First-principles data

transition-state theory on r²SCAN+rVV10 run on aminated m-HfO₂(001) with 3.8 bridging NH₂/nm² and 3.8 bridging OH/nm², reaction Ru(tmm)(CO)3 → Ru(tmm)(CO)2* + CO (Ru(tmm)(CO)3 = tricarbonyl(trimethylenemethane)ruthenium), 1.06 nm² supercell, gas pressure 10 Pa (remark: this method missed its lab check on sticking probabilities; a lower path may exist; a lower, reacted state exists; the slab has a lower form) finished: log10(r_net / s⁻¹) per site at 150 °C, competing reactions neglected = -12.1, log10(r_net / s⁻¹) per site at 250 °C, competing reactions neglected = -9.8, log10(r_net / s⁻¹) per site at 350 °C, competing reactions neglected = -8.1, log10(r_net / s⁻¹) per site at 450 °C, competing reactions neglected = -6.9